DFT results

When the reaction Hf(N(CH3)2)* → Hf(CH3NCH2)* + H* on Hf/N-terminated HfN(100) is calculated with rev-vdW-DF2 (remark: this method puts whole depositions too far uphill; the program warned about an electronic state), the reaction energy (each species adsorbed separately) is -0.14 eV.
We ran LAK on r2SCAN geometries on a Zn atom (bonded to 4 O at 1.89 to 2.04 Å) in a-InGaZnO (In:Ga:Zn = 1:1:4) (sample 1, generated by quenching, no defect introduced) (remark: such values missed their lab check; a learned potential made the glass) and found that its quadrupole coupling C_Q of ⁶⁷Zn is 37.8 MHz.